DFT results

Calculations on the (001) surface plane of PdNiGe (P4/nmm, No. 129) (6.2 Å film) with PET-MAD-S 1.6 (machine-learned potential) yield a specific surface energy of 1.20 J/m^2. Calculations on B substituting for Si (site 4 of 4) in SnSi4Ge5 (Cm) (1 in 12) with DFT (r2SCAN) yield a substitution energy E_sub of 0.90 eV. Calculations on germanium substituting for tin (Ge_Sn) in chalcopyrite BeSnAs2 (I-42d, No. 122) (1 in 8) with HSEsol yield a theoretical largest eigenvalue gap in the neighborhood of the Fermi level of 1.221 eV and a theoretical HOMO-LUMO gap of 1.221 eV. With DFT-PBEsol, we obtain for the (11-20) surface plane of HfLiGa (P-6m2, No. 187) (11.0 Å film) (remark: doubtful: it includes the strain energy of another functional's geometry) a specific surface energy of 1.61 J/m^2. With DFT-PBE, we obtain for a neutral aluminum self-interstitial (Al_i) in AlAs (54-atom cell, Al-rich) (remark: doubtful: it includes the strain energy of another functional's geometry) a ΔEf of 3.53 eV. Calculations on phosphorus substituting for sulfur (P_S) (site 1 of 5) in ordered ZnS0.625Se0.375 (P3m1, No. 156) (20% P) with DFT-PBEsol yield an a-axis lattice constant of 3.839 Å, a lattice parameter c of 25.53 Å, an average distance from the impurity site to the 4 nearest atoms of 2.355 Å and an atomic volume change ΔΩ/Ω0 of 0.145 %. Calculations on lead substituting for indium (Pb_In) in a sheet of InTe (25% Pb) with DFT-PBEsol yield a vertical height h between the lowest and highest atoms of 5.899 Å, an average distance from the impurity site to the 4 nearest atoms of 2.990 Å and a change in the in-plane area per atom of 2.688 %. Calculations on phosphorus substituting for sulfur (P_S) in NbMoS2Se2 (P-6m2, No. 187) (1 in 8) with r²SCAN+D3(BJ) yield a substitution energy E_sub of 2.18 eV.